Simulation summary

formula; space group; case; method; result
Pd2SnSe3 (palladium tin selenide); No. 147; Ne_{i}^0 center, 36-atom simulation cell, with respect to the elemental phases; PBEsol; formation energy 1.94 eV
La-Co-In compound LaCoIn5; No. 123; -; PBEsol; density of states within about 0.4 eV of the Fermi level 0.475 states/eV per atom
VSnS4 (vanadium tin sulfide); No. 14; -; r2SCAN; "density of states within about 0.4 eV of the Fermi level 0.350 states/eV per atom; spin polarisation near the Fermi level 35.51 %; largest spin moment on one atom 1.778 μB"
Zr-Au-Zn compound ZrAuZn2; No. 63; -; SG4; calculated band gap 0.00 eV